DFT results

A (100) slab of ZrMn2Ge2 (about 8 Å thick (on the ordered crystal's own axes)) was studied in r²SCAN (remark: doubtful), where its vacuum work function equals 4.49 eV.
The (110) surface of VNi2Zn (P4/mmm) (9.0 Å film) was studied in r²SCAN, where its vacuum work function equals 4.55 eV.
the SnPd6Te2(10-10) surface (P-62m, No. 189) (6.4 Å film) was studied in LDA, where its vacuum work function equals 4.72 eV.
Within HSE06, the (100) surface of Sn5As4P (I4/mmm) (8.0 Å film) is found to have a vacuum work function of 4.94 eV.